Calculated properties

We ran ωB97X-D3(BJ) on the GeCl2(OH)2 + H2O → GeCl(OH)3 + HCl protolysis transition state in the gas phase (reaction path with spin multiplicity 1) and found that its Ge-Cl distance (breaking bond) is 2.76 Å, its Ge-Cl Mayer bond order (breaking bond) is 0.41, its H-O distance (breaking bond) is 1.04 Å, its H-O Mayer bond order (breaking bond) is 0.74, its Ge-O distance (forming bond) is 1.93 Å and its Ge-O Mayer bond order (forming bond) is 0.65.
We ran G0W0@ωB97X-D3(BJ)//ωB97X-D3(BJ) on gaseous FeF2(CO)4 (name: tetracarbonyldifluoroiron) (remark: not checked against measurements; a ground state's spin is unsure) and found that its binding energy of occupied level 1 (counted from the highest, with levels of like energy grouped) is 9.6 eV, its binding energy of occupied level 2 (counted from the highest, with levels of like energy grouped) is 10.1 eV, its binding energy of occupied level 3 (counted from the highest, with levels of like energy grouped) is 10.3 eV, its binding energy of occupied level 4 (counted from the highest, with levels of like energy grouped) is 11.6 eV, its binding energy of occupied level 5 (counted from the highest, with levels of like energy grouped) is 11.8 eV and its binding energy of occupied level 6 (counted from the highest, with levels of like energy grouped) is 12.3 eV.
We ran optB88-vdW//rev-vdW-DF2 on the reaction RuCp2* + O* → Ru(cyclo[CCHCHCHCH])(Cp)* + OH* on Ru(0001) precovered with 10.1 O per nm² (slab area 1.59 × 10⁻¹⁴ cm² per cell) (remark: the same calculation in rev-vdW-DF2 missed its lab check on clean surfaces' barriers; the barrier may be too high, as the path starts above the reactants' lowest state) and found that its activation barrier from the separately adsorbed reactants is 1.37 eV.
We ran TASK on interstitial hydrogen near the interface between amorphous Al2O3 and the underlying amorphous SiO2 (depth of 3.0 Å in amorphous Al2O3 from interface 1, 1 O neighbor(s) in charge state +1, 2 Al neighbor(s) in charge state -1) (remark: one site in one model; includes a wider rearrangement of the stack; the H stays a proton, with its electrons on the stack's own atoms; its depth differs with its charge; the same calculation in HSE06 missed its lab check) and found that its effective correlation energy U (charge 0) is -2.08 eV.
We ran HSE06-D3(BJ)//r²SCAN+rVV10 on the reaction H2O(g) → OH* + H* (dissociative adsorption; OH goes to the Ga atom and H to the N atom) at two top atoms that face each other across a trough (bare Ga and bare N) on clean GaN (10-10) (slab model with a 1.32 nm² lateral cell) (remark: not checked against measurements) and found that its reaction energy (from the separated reactants to the product) is -2.09 eV.
We ran rev-vdW-DF2//r²SCAN+rVV10 on MeOH adsorbed on α-cristobalite SiO2(101) with 4.9 Cl per nm² (molecular adsorbate, areal density 0.61 nm⁻²) (remark: not checked against measurements) and found that its adsorption energy (negative if bound) is -0.31 eV.
When Cr impurity in TaSi2 [P6222] (rich limits from the elemental reference phases or the onset of spontaneous vacancy formation, neglecting secondary compound phases) is calculated with r2SCAN (remark: this method missed its lab check; this route is in doubt), the equilibrium activation energy of diffusion by Ta vacancies, from its most stable site (Ta-rich) is 9.32 eV and the equilibrium activation energy of diffusion by Ta vacancies, from its most stable site (Si-rich) is 7.47 eV.
When C-doped GaSb (F-43m, 6.25% of Ga sites substituted, 1.1×10²¹ cm⁻³) (ordered neutral dopants, r2SCAN+rVV10 lattice parameters of the pristine host, spin-orbit coupling neglected) is calculated with LAK on r²SCAN geometries (remark: not checked against measurements; its carriers are neither clearly free nor bound), the shift of the valence band edge on doping (aligned at the host's cores) is -0.072 eV, the spectral weight kept by the valence band edge is 92 %, the share of the valence band edge on C is 1.3 % and the spin splitting of the valence band edge (minority minus majority) is 0.009 eV.
When the Pd–H complex (Pd_Si–H_i) in Si (charge-state-specific ground-state geometry) is calculated with HSE06 (remark: it may have changed its form), the change in formation energy at -2% biaxial strain in the (001) plane in the most favourable orientation (charge +1, Fermi level at the valence band top) is -66 meV.
We ran PBEsol on HSE06 geometries on a Sc atom occupying an Al lattice site (Sc_Al) in sapphire (Al2O3) (charge -1, spin 1/2, about C1 symmetry, nucleus: Al with 6 O at 1.84 to 2.00 Å, 2.84 Å from the atom with the most spin, mean of 2 alike) and found that its quadrupole coupling eQVzz/h of ²⁷Al is 2.12 MHz and its net spin on the atom (in its Voronoi cell) is 0.005 electrons.
When an O interstitial (O_i) in NbN [P-6m2] (energetically preferred site, O with 3 Nb and 6 N neighbors, referenced to O2 gas) is calculated with r2SCAN (remark: not checked against measurements), the solution energy (without zero-point energy) is 0.16 eV and the solution energy (with zero-point energy) is 0.24 eV.
We ran HISS on the Ba–vacancy complex (Ba_Hf–V_O) in monoclinic HfO2 (O site with Hf coordination number 3 and average bond distance 2.08 Å, supercell moment 0 μB for charge 0, 1 μB for charge -1) (remark: this method missed its lab check) and found that its transition level above valence band (0/-1) is 5.34 eV and its transition level below conduction band (0/-1) is 1.24 eV.